A two-dimensional (2D) nanosheet of Li2PdI6 was studied in HISS, where its ionisation energy equals 7.00 eV.
Within N12, the (001) surface of ScInZnSe3 (P21/m) (9.7 Å film) is found to have an ionisation energy of 4.89 eV.
Within MS2, a two-dimensional (2D) nanosheet of ThNI (P4/nmm) (thickness of 3 layers) is found to have an ionisation energy of 6.10 eV.
The (110) surface of KBaHgSb (F-43m) (14.4 Å film) was studied in TM, where its ionisation energy equals 3.07 eV.
Within hybrid DFT (HSE06), the (010) facet of SrWO4 (P2/c) (film thickness 11.6 Å) is found to have an ionisation energy of 7.98 eV.
Within HSEsol, the (100) surface of K2SnBr4 (C2/m) (12.4 Å film) is found to have an ionisation energy of 6.85 eV.
The (100) facet of Pb2FeTaO6 (I4/m) (film thickness 5.6 Å) was studied in DFT (r2SCAN) (remark: not the ground state), where its ionisation energy equals 4.39 eV.
Within optB88-vdW, the (100) facet of ordered In0.4Ga0.2Al0.4As (C2) (film thickness 9.2 Å) is found to have an ionisation energy of 4.63 eV.
The (110) facet of NaLi2Sb (Fm-3m) (film thickness 21.5 Å) was studied in hybrid DFT (HSE06), where its ionisation energy equals 4.00 eV.
Within WC, the (11-20) surface of MgHg3SeTe3 (R3m) (11.3 Å film) is found to have an ionisation energy of 5.22 eV.
Within DFT (r2SCAN), the (010) facet of Bi3SbSe6 (P21/m) (film thickness 6.1 Å) (remark: doubtful: the cells may differ in a second way, such as a distortion that only some of them made, so their differences needn't come from the stated change) is found to have an ionisation energy of 5.31 eV.
Within hybrid DFT (HSE06), the (110) surface of antifluorite Rb2O (Fm-3m) (19.0 Å film) is found to have an ionisation energy of 2.72 eV.